DD-PBE0 on HSE06 geometries gives the lanthanum-vacancy pair (La_{Zr}–V_{O}) in baddeleyite (zirconia) (charge 0, spin 1/2, on the O site with 3 Zr at a mean 2.09 Å, about C1 symmetry, nucleus: O with 3 Zr at 2.09 to 2.16 Å and 1 La at 3.13 Å, 4.63 Å from the atom with the most spin) an isotropic hyperfine interaction with the oxygen-17 nucleus of -5.63 MHz, a ¹⁷O dipolar hyperfine coupling T (A∥ = a_iso + 2T) of -2.09 MHz, an electric quadrupole interaction constant eQV_zz/h of O-17 of -1.17 MHz and a spin-up minus spin-down electron count in the atom's Voronoi cell of 0.035 electrons.

DD-PBE0 on HSE06 geometries gives Mg on Hf's site next to interstitial Cu in monoclinic HfO2 (P21/c) (charge 0, spin 1/2, about C1 symmetry, nucleus: O with 1 Cu at 1.90 Å, 2 Hf at 2.08 to 2.16 Å and 1 Mg at 2.27 Å, 1.9 Å from the atom with the most spin) an isotropic hyperfine interaction with the oxygen-17 nucleus of -34.2 MHz, a ¹⁷O dipolar hyperfine coupling T (A∥ = a_iso + 2T) of -16.6 MHz, an electric quadrupole interaction constant eQV_zz/h of O-17 of -3.49 MHz and a spin-up minus spin-down electron count in the atom's Voronoi cell of 0.093 electrons.

DFT-HSE06 predicts that the carbon-fluorine pair (C_{O}–F_{O}) in alpha-alumina (charge 0, spin 1/2, about C1 symmetry, nucleus: O with 4 Al at 1.88 to 1.98 Å, 2.66 Å from the atom with the most spin) has an isotropic hyperfine interaction with the oxygen-17 nucleus of -34.8 MHz, a ¹⁷O dipolar hyperfine coupling T (A∥ = a_iso + 2T) of -6.43 MHz, an electric quadrupole interaction constant eQV_zz/h of O-17 of 2.54 MHz, a quadrupolar asymmetry parameter η_Q of 0.37, a spin-up minus spin-down electron count in the atom's Voronoi cell of 0.044 electrons and a PAW-sphere s spin population of the atom of 0.004 electrons.

DD-PBE0 on HSE06 geometries predicts that F on O's site next to Ga on Hf's site in HfZrO4 (Pc) (polar orthorhombic phase, Hf and Zr in alternate (001) planes, charge -1, spin 1/2, on the O site with 2 Hf and 1 Zr at a mean 2.11 Å, about C1 symmetry, nucleus: O with 2 Zr at 2.07 to 2.14 Å and 1 Hf at 2.10 Å, 2.77 Å from the atom with the most spin) (remark: this charge is never the stable one) has an isotropic hyperfine interaction with the oxygen-17 nucleus of -41.2 MHz, a ¹⁷O dipolar hyperfine coupling T (A∥ = a_iso + 2T) of -3.72 MHz, an electric quadrupole interaction constant eQV_zz/h of O-17 of 1.20 MHz and a spin-up minus spin-down electron count in the atom's Voronoi cell of 0.050 electrons.

r2SCAN on HSE06 geometries gives the sulfur-tin pair (S_{O}–Sn_{Si}) in alpha-quartz silica (charge +1, spin 1/2, about C1 symmetry, nucleus: O with 2 Si at 1.58 to 1.63 Å, 3.01 Å from the atom with the most spin) (remark: in a test radical the isotropic part was over 25% off the all-electron value) an isotropic hyperfine interaction with the oxygen-17 nucleus of -3.71 MHz and a ¹⁷O dipolar hyperfine coupling T (A∥ = a_iso + 2T) of -6.29 MHz.